We ran HISS on a (010)-oriented LaBaNO surface (Pca2_1) (8.6-Å-thick slab) and found that its computed lowest direct bandgap is 1.490 eV.
We ran HISS on a sheet of Sn4PtS3Se7 (Cm) (2 layers) and found that its computed lowest direct bandgap is 1.729 eV and its reciprocal of the direction-averaged inverse hole effective mass is 0.515 m_0.
We ran MS2 on IrSF (P3m1) and found that its computed lowest direct bandgap is 2.155 eV.
When a (10-11)-oriented CeLi2N2 surface (P-3m1) (10.7-Å-thick slab) is calculated with HSE06, the computed lowest direct bandgap is 2.766 eV.
When the (11-20) surface of CdZn3Se2Te2 (P3m1) (10.5 Å film) is calculated with HISS, the computed lowest direct bandgap is 2.554 eV.
We ran HSE12s on a sheet of InGaSe2 (Pmma) (2 layers) and found that its computed lowest direct bandgap is 2.152 eV.
We ran HSE06 on the (001) face of lithium cadmium borate (LiCdBO3) (P-1) (11.0-Å-thick slab) and found that its computed lowest direct bandgap is 4.652 eV.
When In2TeMoO8 (Cmmm) is calculated with r²SCAN+SOC (remark: doubtful: the gap is so narrow that the bands may be crossed or inverted), the computed lowest direct bandgap is 0.373 eV.